Computed values

compound  symmetry  system  theory  result
ordered SnTe0.75S0.25  No. 160  -  r2SCAN+rVV10  flatness of the equilibrium shape 1
Cs1 Ir3 Pr5 Ru9 Sb2 Si10  No. 25  -  r²SCAN  flatness of the equilibrium shape 5.8; share of the equilibrium shape on its main form of face 75 %; formation energy of a 5 nm particle -0.707 eV per atom
RbNaCaLu4O8  Cmc21  -  r²SCAN  flatness of the equilibrium shape 1.12; mean surface energy of the equilibrium shape 0.96 J/m²; formation energy of a 5 nm particle -3.127 eV per atom
As1 Cs1 S6  No. 31  face: (2 1 0)  r2SCAN+rVV10  flatness of the equilibrium shape 1.03; share of the equilibrium shape on {210} 0.0 %
Cs1 Cu1 S2 Se1 Ti1  No. 4  -  r2SCAN+rVV10  flatness of the equilibrium shape 1.19; share of the equilibrium shape on its main form of face 30 %; mean surface energy of the equilibrium shape 0.29 J/m²; formation energy of a 5 nm particle -1.199 eV per atom
Ba5 Cs1 Nb1 Sb24 Ti17  No. 42  -  r2SCAN+rVV10  flatness of the equilibrium shape 4.62; formation energy of a 5 nm particle -0.605 eV per atom
Hf1 O2  No. 29  -  r²SCAN  flatness of the equilibrium shape 1.14